DFT results

Al2Mo3O12 (No. 148)
functional: r2SCAN meta-GGA
volume per atom: 16 Å³/atom